Simulation summary

We ran r2SCAN+rVV10 on Ba3Bi4O12 in Im-3m and found that its formation energy is -1.81 eV per atom.